DFT results

Within hybrid DFT (HSE06), an O vacancy (charge +1; the missing O was bonded to 2 Ga and 1 Zn; nearest metals Ga at 1.6 Å, Zn at 2.2 Å, Ga at 2.7 Å, Zn at 2.9 Å and Ga at 3.4 Å) in In-Ga-Zn oxide (amorphous, 2:1:2 metal atomic ratio) (remark: not checked against measurements; a learned potential made the glass) is found to have an energy of charge state q minus the mean energy of states q−1 and q+1 (q is never stable when positive) of 1.09 eV. An O vacancy holding one H (charge 0; as H on metal; the missing O was bonded to 1 Ga and 2 Zn; nearest metals Ga at 1.8 Å, Zn at 1.9 Å, Zn at 1.9 Å, Zn at 3.2 Å and Zn at 3.3 Å) in amorphous oxide of Ga and Zn in the atomic ratio 1:5 was studied in hybrid DFT (HSE06) (remark: not checked against measurements; a learned potential made the glass; it may ionize in a larger cell), where its energy of charge state q minus the mean energy of states q−1 and q+1 (q is never stable when positive) equals 0.52 eV. Within hybrid DFT (HSE06), interstitial H (charge 0; as H on metal; nearest metals Zn at 1.8 Å, Zn at 1.8 Å, Ga at 3.1 Å, In at 3.1 Å and Zn at 3.2 Å) in In-Ga-Zn oxide (amorphous, 1:1:4 metal atomic ratio) (remark: not checked against measurements; a learned potential made the glass; the structure isn't a minimum in HSE06) is found to have an energy relative to the mean of the two neighbouring charge states, positive if this form is never stable, counting only the hydride at -1 of 2.20 eV. An O vacancy holding one H (charge 0; as H on metal; the missing O was bonded to 1 Ga and 3 Zn; nearest metals Zn at 1.5 Å, Zn at 1.9 Å, Zn at 2.3 Å, Ga at 2.5 Å and In at 3.6 Å) in amorphous In-Ga-Zn oxide (In:Ga:Zn = 1:3:6) was studied in hybrid DFT (HSE06) (remark: not checked against measurements; a learned potential made the glass; it may ionize in a larger cell), where its energy of charge state q minus the mean energy of states q−1 and q+1 (q is never stable when positive) equals 1.10 eV.